DFT results

[GGA-PBEsol] NbZr2C (#63), +1% isotropic strain within the (010) plane: lattice constant a = 3.168 Å, lattice constant b = 10.83 Å, lattice constant c = 7.652 Å, density = 7.269 g/cm³, mean distance to the nearest neighbour = 2.350 Å, shortest distance from C to its first shell of neighbours = 2.202 Å
[r²SCAN] Ba2CoSbO6 (#225) (remark: not the ground state; doubtful: the run may have ended in a false, metastable or unconverged electronic or spin state): lowest optical phonon at the zone centre (negative if imaginary) = -938.5 cm⁻¹